First-principles data

rhombohedral Cu$_5$Mg (10$\bar{1}$0) (space group #155), thickness t = 3.9 Å by r²SCAN+rVV10 → WF 3.97 eV
hexagonal Ni$_6$YGe$_6$ (10$\bar{1}$1) (space group #191), thickness t = 7.7 Å by HSE06 → WF 4.66 eV
tetragonal Cu$_4$Pt$_5$Mo (101) (space group #123), thickness t = 5.4 Å by r²SCAN+D3(BJ)+SOC → WF 5.04 eV
cubic ZnPdRhY (110) (space group #216), thickness t = 9.1 Å by HLE17 → WF 3.65 eV